Crystal, Space group, System, Functional, Remark, Result
CuCo2Mo, #139, -, DFT-PBEsol, doubtful: it relaxed to a cell whose proportions differ from the given one's by over 8%, density of states within about 0.4 eV of the Fermi level 0.790 states/eV per atom; shear modulus (Hill average) 110.7 GPa; Young's modulus (Hill average) 291.1 GPa; Poisson's ratio (Hill average) 0.316; longitudinal speed of sound in a polycrystal 6.404 km/s; transverse speed of sound in a polycrystal 3.324 km/s
Au4Ba3, #148, "substitutional platinum on the gold site (PtAu) (site 1 of 3), 1 in 16", DFT-r2SCAN, -, density of states within about 0.4 eV of the Fermi level 0.517 states/eV per atom
NiCoZr2, #11, "substitutional aluminum on the cobalt site (AlCo), 25% Al", DFT-HSE06, -, density of states within about 0.4 eV of the Fermi level 0.505 states/eV per atom
Al2Mn2YC, #123, "neutral aluminum vacancy defect (VAl), 24-atom cell", DFT-HSE06, -, density of states within about 0.4 eV of the Fermi level 0.288 states/eV per atom; spin polarisation near the Fermi level 9.37 %; net spin moment of the cell 22.71 μB; largest spin moment on one atom 3.095 μB
AlIn4Mg3Ba2, #21, "substitutional tin on the magnesium site (SnMg) (4-fold site), 1 in 9", DFT-r2SCAN, -, density of states within about 0.4 eV of the Fermi level 0.396 states/eV per atom
AlPt3, #140, -, rMS-RPBEl, -, density of states within about 0.4 eV of the Fermi level 0.490 states/eV per atom
ordered SnS0.75Se0.5Te0.75, #156, "neutral sulfur vacancy defect (VS) (site 1 of 3), 36-atom cell", HSE12, -, density of states within about 0.4 eV of the Fermi level 0.110 states/eV per atom
CrB-type ScSi, -, "substitutional beryllium on the silicon site (BeSi), 8.33% Be", DFT (LDA), -, density of states within about 0.4 eV of the Fermi level 0.564 states/eV per atom
Cu2GeTe3, #44, -, DFT-r2SCAN, -, density of states within about 0.4 eV of the Fermi level 0.199 states/eV per atom
Ga3PtZr4, #25, "neutral gallium-on-platinum antisite (GaPt), 32-atom cell", DFT-r2SCAN, -, density of states within about 0.4 eV of the Fermi level 0.655 states/eV per atom
Ga6CuSr, #123, "neutral gallium vacancy defect (VGa) (next to 5 Ga), 32-atom cell", DFT-r2SCAN, -, density of states within about 0.4 eV of the Fermi level 0.274 states/eV per atom
Nb3Hf2C5, #12, -, r²SCAN+SOC, -, density of states within about 0.4 eV of the Fermi level 0.280 states/eV per atom